DFT results

r2SCAN+D3(BJ)-ATM predicts that tetragonal Li$_{4}$OBr$_{2}$ (100) (#139) (9.7 Å slab) has an E$_{surf}$ of 0.53 J m⁻².
r2SCAN+SOC predicts that cubic In$_{3}$Sn (111) (#221) (5.4 Å slab) has an E$_{surf}$ of 0.34 J m⁻².
HSE06 gives the (110) surface of TiV2Ru (F-43m) (4.2 Å film) (remark: doubtful: it includes the strain energy of another functional's geometry) an E$_{surf}$ of 2.54 J m⁻².
r2SCAN+SOC gives the (11-20) surface of Hf3TiP4 (P3m1) (5.4 Å film) (remark: doubtful: it includes the strain energy of another functional's geometry) an E$_{surf}$ of 1.81 J m⁻².
PBEsol gives tetragonal PtAg$_{3}$ (100) (#139) (6.1 Å slab) an E$_{surf}$ of 1.39 J m⁻².
r2SCAN+rVV10+SOC gives the (100) surface of Ga2Al3As3Sb2 (Imm2) (8.3 Å film) (remark: doubtful: it includes the strain energy of another functional's geometry) an E$_{surf}$ of 0.80 J m⁻².
LDA gives tetragonal V$_{4}$CrMn (110) (#123) (8.1 Å slab) (remark: doubtful: it includes the strain energy of another functional's geometry) an E$_{surf}$ of 3.36 J m⁻².
PBEsol gives monoclinic InAl$_{3}$AsSb$_{3}$ (010) (#8) (4.3 Å slab) an E$_{surf}$ of 0.48 J m⁻².
PET-OMat-S (machine-learned potential) gives the (10-10) surface of Ir2B3 (P63/mmc) (5.4 Å film) an E$_{surf}$ of 1.55 J m⁻².
AM05 predicts that trigonal Ag$_{4}$CuIn (11$\bar{2}$0) (#156) (5.9 Å slab) (remark: doubtful: it includes the strain energy of another functional's geometry) has an E$_{surf}$ of 1.04 J m⁻².
TM gives tetragonal SrMg$_{2}$AuGa (100) (#107) (6.6 Å slab) (remark: doubtful: it includes the strain energy of another functional's geometry) an E$_{surf}$ of 0.97 J m⁻².
rev-vdW-DF2 gives monoclinic ordered Sn$_{0.2}$Ge$_{0.8}$Te (010) (#8) (4.2 Å slab) (remark: doubtful: it includes the strain energy of another functional's geometry) an E$_{surf}$ of 0.31 J m⁻².
r2SCAN gives the (001) surface of In2ZrCl6 (C2/m) (5.7 Å film) (remark: doubtful: it includes the strain energy of another functional's geometry) an E$_{surf}$ of 0.04 J m⁻².
r2SCAN gives monoclinic SrPt$_{2}$In$_{2}$ (110) (#12) (12.1 Å slab) an E$_{surf}$ of 0.98 J m⁻².
r2SCAN-L gives rhombohedral ordered In$_{0.5}$Al$_{0.5}$Se (11$\bar{2}$0) (#160) (9.3 Å slab) (remark: doubtful: it includes the strain energy of another functional's geometry) an E$_{surf}$ of 0.26 J m⁻².
HSE06 predicts that cubic Co$_{2}$GaGe (110) (#225) (4.0 Å slab) (remark: doubtful: it includes the strain energy of another functional's geometry) has an E$_{surf}$ of 0.79 J m⁻².
r2SCAN gives hexagonal Ti$_{4}$AuInC$_{2}$ (11$\bar{2}$0) (#187) (6.1 Å slab) an E$_{surf}$ of 2.16 J m⁻².
r2SCAN+D3(BJ) predicts that monoclinic Mg$_{3}$ZnAl (110) (#12) (8.4 Å slab) has an E$_{surf}$ of 0.96 J m⁻².
PBEsol gives the (11-20) surface of La2NiZnO6 (R-3) (8.2 Å film) an E$_{surf}$ of 1.18 J m⁻².
optPBE-vdW gives orthorhombic Mg$_{2}$Y$_{3}$Au$_{2}$AgIn (110) (#38) (3.8 Å slab) (remark: doubtful: it includes the strain energy of another functional's geometry) an E$_{surf}$ of 1.23 J m⁻².
r2SCAN predicts that monoclinic CaNi$_{2}$In$_{2}$ (010) (#12) (11.9 Å slab) has an E$_{surf}$ of 1.10 J m⁻².
EAM (force field) predicts that orthorhombic WAg (100) (#67) (4.7 Å slab) has an E$_{surf}$ of 1.86 J m⁻².
r2SCAN gives tetragonal Ga$_{2}$GeS (110) (#122) (15.8 Å slab) an E$_{surf}$ of 0.67 J m⁻².
r2SCAN predicts that monoclinic NbCuTe$_{2}$ (001) (#11) (6.9 Å slab) has an E$_{surf}$ of 0.54 J m⁻².